Computed values

Crystal  Symmetry  Case  Theory  Remark  Result
trigonal Hf2VCN2  P3m1  -  TPSS  -  density of states within about 0.2 eV of the Fermi level 0.391 states/eV per atom
monoclinic Pb5Zr3Ti2O15  Cm  -  PBE0  -  calculated band gap 4.53 eV
trigonal In3GaSe4  P3m1  -  PET-OMat-S+D3(BJ) (machine-learned potential)  -  shear modulus (Hill average) 15.68 GPa; Young's modulus (Hill average) 39.76 GPa; elastic constant C11 69.41 GPa; elastic constant C12 22.49 GPa; elastic constant C13 13.06 GPa; elastic constant C33 36.35 GPa
orthorhombic SbB3N4  Pmm2  at p = 1.5 GPa  LAK  -  density of states within about 0.4 eV of the Fermi level 0.088 states/eV per atom
trigonal Mg2ZnO3  P-3m1  -  r2SCAN  -  volume 11.1 Å³/atom
CuAl5  P-3m1  -  LDA  -  density of states within about 0.4 eV of the Fermi level 0.366 states/eV per atom
triclinic BaGe2O5  P-1  -  LDA  doubtful: it includes the strain energy of another functional's geometry  energy of formation -2.34 eV/atom
tetragonal CoPd2NiAl4  I4mm  -  SevenNet-l3i5 (machine-learned potential)  without LO-TO splitting  top optical phonon 331 cm-1